Simulation summary

Crystal	Symmetry	Method	Result
CaBiTaO6	P-31c	r2SCAN meta-GGA	electron density of states mass 1.2 m_e; effective density of conduction states at 300 K 3.2e+19 per cm³; distance to the next conduction band 0.00 eV; hole mass 5.0 m_e; hole density of states mass 11 m_e; effective density of valence states at 300 K 8.5e+20 per cm³
crawfordite (Na₃Sr(CO₃)(PO₄))	-	r2SCAN meta-GGA	electron density of states mass 0.57 m_e; effective density of conduction states at 300 K 1.1e+19 per cm³; distance to the next conduction band 1.11 eV; hole mass 5.5 m_e; hole density of states mass 8.3 m_e; effective density of valence states at 300 K 6e+20 per cm³
RbNa₂ScBr₆	R3	r²SCAN+rVV10	electron density of states mass 16 m_e; effective density of conduction states at 300 K 1.7e+21 per cm³; distance to the next conduction band 0.01 eV; hole mass 10 m_e; hole density of states mass 19 m_e; effective density of valence states at 300 K 2.1e+21 per cm³
AgCr₂O₆	P1̄	r²SCAN+U	electron density of states mass 5.1 m_e; effective density of conduction states at 300 K 2.9e+20 per cm³; distance to the next conduction band of its spin 0.01 eV; distance to the conduction bottom of the other spin 0.23 eV; hole mass 3.3 m_e; hole density of states mass 3.6 m_e
NaPb₂CrCl₈	P2/m	r²SCAN+U+rVV10	electron density of states mass 4.5 m_e; effective density of conduction states at 300 K 2.4e+20 per cm³; distance to the next conduction band of its spin 0.03 eV; hole mass 1.3 m_e; hole density of states mass 1.6 m_e; effective density of valence states at 300 K 4.9e+19 per cm³
Ag₂CoPdF₆	P1̄	r²SCAN+U	electron density of states mass 6.8 m_e; effective density of conduction states at 300 K 4.4e+20 per cm³; distance to the next conduction band of its spin 0.00 eV; hole mass 6.3 m_e; hole density of states mass 6.2 m_e; effective density of valence states at 300 K 3.9e+20 per cm³
Ba2YAlTe5	Cmc21	r²SCAN+rVV10	electron density of states mass 0.62 m_e; effective density of conduction states at 300 K 1.2e+19 per cm³; distance to the next conduction band 0.06 eV; hole mass 0.67 m_e; hole density of states mass 0.86 m_e; effective density of valence states at 300 K 2e+19 per cm³
MgAlF₅·2H₂O	Imma	r2SCAN meta-GGA	electron density of states mass 0.55 m_e; effective density of conduction states at 300 K 1e+19 per cm³; distance to the next conduction band 3.51 eV; hole mass 8.9 m_e; hole density of states mass 12 m_e; effective density of valence states at 300 K 1e+21 per cm³
NbI₂Br₂	Immm	r²SCAN+rVV10	electron density of states mass 2.5 m_e; effective density of conduction states at 300 K 1e+20 per cm³; distance to the next conduction band 0.25 eV; hole mass 7.4 m_e; hole density of states mass 16 m_e; effective density of valence states at 300 K 1.5e+21 per cm³
K4MgBr6	R-3c	r²SCAN+rVV10	electron density of states mass 0.36 m_e; effective density of conduction states at 300 K 5.4e+18 per cm³; distance to the next conduction band 1.39 eV; hole mass 9.9 m_e; hole density of states mass 17 m_e; effective density of valence states at 300 K 1.7e+21 per cm³
NaAg5Br6	C2/m	r²SCAN+rVV10	electron density of states mass 0.24 m_e; effective density of conduction states at 300 K 2.9e+18 per cm³; distance to the next conduction band 2.49 eV; hole mass 1.1 m_e; hole density of states mass 2.8 m_e; effective density of valence states at 300 K 1.2e+20 per cm³
CsGd₂CuTeS₃	Cmcm	r²SCAN+rVV10	electron density of states mass 0.72 m_e; effective density of conduction states at 300 K 1.5e+19 per cm³; distance to the next conduction band of its spin 0.03 eV; hole mass 2.4 m_e; hole density of states mass 4.7 m_e; effective density of valence states at 300 K 2.6e+20 per cm³
ZrHSCl	R3m	r²SCAN+rVV10	electron density of states mass 4.6 m_e; effective density of conduction states at 300 K 2.4e+20 per cm³; distance to the next conduction band 0.13 eV; hole mass 0.96 m_e; hole density of states mass 5.7 m_e; effective density of valence states at 300 K 3.4e+20 per cm³
ordered Sn₀.₂Ge₀.₈Te₀.₈Se₀.₂	R3m	r²SCAN+rVV10	electron density of states mass 0.80 m_e; effective density of conduction states at 300 K 1.8e+19 per cm³; distance to the next conduction band 0.16 eV; hole mass 0.17 m_e; hole density of states mass 0.93 m_e; effective density of valence states at 300 K 2.3e+19 per cm³
Li₂LaYSe₄	P2/m	r2SCAN meta-GGA	electron density of states mass 0.70 m_e; effective density of conduction states at 300 K 1.5e+19 per cm³; distance to the next conduction band 0.09 eV; hole mass 0.90 m_e; hole density of states mass 2.3 m_e; effective density of valence states at 300 K 9e+19 per cm³
RbPaNpO₆	Imma	r2SCAN meta-GGA	electron density of states mass 9.1 m_e; effective density of conduction states at 300 K 6.8e+20 per cm³; distance to the next conduction band of its spin 0.00 eV; hole density of states mass 35 m_e; effective density of valence states at 300 K 5.3e+21 per cm³; distance to the next valence band of its spin 0.00 eV
CaGe₂NbO₇	C2	r2SCAN meta-GGA	electron density of states mass 7.8 m_e; effective density of conduction states at 300 K 5.4e+20 per cm³; distance to the next conduction band of its spin 0.08 eV; distance to the conduction bottom of the other spin 0.36 eV; hole mass 13 m_e; hole density of states mass 11 m_e
NaGa2PaBr8	P2/m	r²SCAN+rVV10	electron density of states mass 28 m_e; effective density of conduction states at 300 K 3.7e+21 per cm³; distance to the next conduction band 0.18 eV; hole mass 2.0 m_e; hole mass within layers 2.3 m_e; hole density of states mass 2.0 m_e
ordered Rb₁.₅K₀.₅AuSb	Pm	r²SCAN+rVV10	electron density of states mass 0.45 m_e; effective density of conduction states at 300 K 7.6e+18 per cm³; distance to the next conduction band 0.51 eV; hole mass 2.3 m_e; hole density of states mass 3.6 m_e; effective density of valence states at 300 K 1.7e+20 per cm³
GaAlS3	Pnma	r2SCAN meta-GGA	electron density of states mass 1.4 m_e; effective density of conduction states at 300 K 4.4e+19 per cm³; distance to the next conduction band 0.00 eV; hole mass 2.0 m_e; hole density of states mass 3.4 m_e; effective density of valence states at 300 K 1.6e+20 per cm³
C₁₀H₁₂Se₄	P2₁/c	r²SCAN+rVV10	electron density of states mass 4.1 m_e; effective density of conduction states at 300 K 2.1e+20 per cm³; distance to the next conduction band 0.00 eV; hole mass 4.5 m_e; hole density of states mass 6.6 m_e; effective density of valence states at 300 K 4.3e+20 per cm³
Cs₂S₂	Immm	r²SCAN+rVV10	electron density of states mass 1.1 m_e; effective density of conduction states at 300 K 2.8e+19 per cm³; distance to the next conduction band 1.14 eV; hole mass 1.7 m_e; hole density of states mass 1.6 m_e; effective density of valence states at 300 K 5.3e+19 per cm³
K₈P₂S	Immm	r²SCAN+rVV10	electron density of states mass 0.25 m_e; effective density of conduction states at 300 K 3.2e+18 per cm³; distance to the next conduction band 1.04 eV; hole mass 4.5 m_e; hole density of states mass 6.1 m_e; effective density of valence states at 300 K 3.8e+20 per cm³
Ba₃Pb₂MgO₆	P3̄m1	r2SCAN meta-GGA	electron density of states mass 0.80 m_e; effective density of conduction states at 300 K 1.8e+19 per cm³; distance to the next conduction band 2.22 eV; hole mass 4.4 m_e; hole density of states mass 6.1 m_e; effective density of valence states at 300 K 3.8e+20 per cm³